Computed values

At the DFT (LDA) level, the (100) surface of Ge1 Pt2 Si1 (Pmma) (4.9 Å thick) shows a DOS within ~0.2 eV of E_F of 0.184 states/eV per atom.
According to DFT-PBEsol, the (110) surface of Br1 I1 Rb2 (P4/mmm) (7.1 Å thick) has an average nearest-neighbor distance ⟨d_NN⟩ of 3.440 Å, a distance between the top and bottom atomic planes of the slab of 3.810 Å and a minimum atomic pair distance r_min of 3.332 Å.
According to PET-OMat-S (machine-learned potential), a neutral Pt vacancy (site 1 of 2) in Pt3Al (I4/mcm) (32-atom cell, Pt-rich) has an energy of formation of 1.60 eV.
At the PBE+D3(BJ) level, La2Al3In (Pmm2) shows a DOS within ~0.4 eV of E_F of 0.551 states/eV per atom.